First-principles data

the gas-phase reaction Zn(C2H5)(dmap) → ZnH(C2H5) + CH3N(CH3)CH2C(CH3)O (dmap: 1-dimethylamino-2-propoxide) was studied in PBE0-D3(BJ) (remark: the same calculation in ωB97M-V missed its lab check on main-group barriers; the saddle lies below the separated products), where its activation enthalpy at 298 K (one step) equals 139.8 kJ mol⁻¹ and its single-step activation entropy at 298 K and 1 bar equals 0 J/(mol K).

the gas-phase oxidative addition Mo(CH2CHCH2)Cp(CO) + HCl → MoH(CH2CHCH2)CpCl(CO) was studied in ωB97M-V//ωB97X-D3(BJ) (remark: this method missed its lab check on activation energies; part of the path wasn't followed, so the barrier may be higher), where its activation enthalpy at 298 K relative to the separated reactants on the singlet surface equals -44.7 kJ mol⁻¹.

Within ωB97M(2)//PBE0-D3(BJ), the gas-phase reaction Sn(tBu)Cl3 → SnHCl3 + Me2C=CH2 (remark: not checked against measurements) is found to have an enthalpy of activation at 298 K (one step) of 322.3 kJ mol⁻¹.

Within ωB97M-V//ωB97X-D3(BJ), the gas-phase reaction Hf(CH3O)(MeCp)2(CH3) + C6H5OH → Hf(OC6H5)(CH3O)(MeCp)(CH3) + MeCpH (second reactant: a molecular model of a phenolic hydroxyl; surface modeled: an oxidised carbon mask, or a resist; MeCpH: 1-methylcyclopentadiene) (remark: not checked against measurements; part of the path wasn't followed, so the barrier may be higher) is found to have an activation enthalpy at 298 K relative to the separated reactants on the singlet surface of 52.7 kJ mol⁻¹.

the gas-phase reaction BCl2(OMe) → BHCl2 + HCHO was studied in r2SCAN-D4//PBE0-D3(BJ) (remark: not checked against measurements), where its enthalpy of activation at 298 K (one step) equals 271.5 kJ mol⁻¹.

Within CCSD(T)//PBE0-D3(BJ), the gas-phase reaction ZnI2 + HF → ZnFI + HI (remark: not checked against measurements; the saddle lies below the separated products; the barrier from the reactants' complex may be much higher) is found to have an enthalpy of activation at 298 K (one step, relative to separated reactants) of 62.9 kJ mol⁻¹.

the gas-phase reaction TeH(SMe) → Te + MeSH was studied in CCSD(T)//PBE0-D3(BJ) (remark: not checked against measurements; the products need a change of spin), where its enthalpy of activation at 298 K (one step) equals 121.9 kJ mol⁻¹.

the gas-phase reaction Mo(cyclo[CH2CHCHCHCHCHCH])(CO)2 + SiH3OH → MoH(cyclo[CH2CHCHCHCHCHCH])(OSiH3)(CO)2 (second reactant: a molecular model of a lone silanol, in its smallest model; surface modeled: silica) was studied in PBE0-D3(BJ)//ωB97X-D3(BJ) (remark: not checked against measurements), where its activation enthalpy at 298 K relative to the separated reactants on the singlet surface equals -5.0 kJ mol⁻¹.